transition-state theory on PBEsol with r2SCAN+rVV10's prefactor predicts that a single Co adatom at an A step (with a square microfacet) of Ir(111) (remark: the same calculation in r2SCAN+rVV10 missed its lab check on barriers) has a step-edge diffusion hop rate per path along the lower side of the step at 25 °C of 0.00020 s⁻¹, a step-edge diffusion hop rate per path along the lower side of the step at 100 °C of 0.42 s⁻¹, a step-edge diffusion hop rate per path along the lower side of the step at 250 °C of 2700 s⁻¹ and a step-edge diffusion hop rate per path along the lower side of the step at 400 °C of 350000 s⁻¹.
transition-state theory on RPBE with PBEsol's prefactor gives one adsorbed manganese atom at a step with a triangular microfacet (B type) on the (0001) surface of ruthenium (remark: the same calculation in r2SCAN+rVV10 missed its lab check on barriers) a step-edge diffusion hop rate per path along the lower side of the step at 25 °C of 5.4e+07 s⁻¹, a step-edge diffusion hop rate per path along the lower side of the step at 100 °C of 4.4e+08 s⁻¹, a step-edge diffusion hop rate per path along the lower side of the step at 250 °C of 4.9e+09 s⁻¹ and a step-edge diffusion hop rate per path along the lower side of the step at 400 °C of 1.8e+10 s⁻¹.
transition-state theory on PBEsol with r2SCAN+rVV10's prefactor predicts that a single Al adatom at a close-packed step of W(110) (remark: the same calculation in r2SCAN+rVV10 missed its lab check on barriers) has a step-edge diffusion hop rate per path along the lower side of the step at 25 °C of 11000 s⁻¹, a step-edge diffusion hop rate per path along the lower side of the step at 100 °C of 590000 s⁻¹, a step-edge diffusion hop rate per path along the lower side of the step at 250 °C of 5.7e+07 s⁻¹ and a step-edge diffusion hop rate per path along the lower side of the step at 400 °C of 7.2e+08 s⁻¹.
transition-state theory on PBEsol gives a single Zr adatom at a close-packed step of Rh(100) (remark: the same calculation in r2SCAN+rVV10 missed its lab check on barriers) a step-edge diffusion hop rate per path along the lower side of the step at 25 °C of 920 s⁻¹, a step-edge diffusion hop rate per path along the lower side of the step at 100 °C of 78000 s⁻¹, a step-edge diffusion hop rate per path along the lower side of the step at 250 °C of 1.2e+07 s⁻¹ and a step-edge diffusion hop rate per path along the lower side of the step at 400 °C of 2e+08 s⁻¹.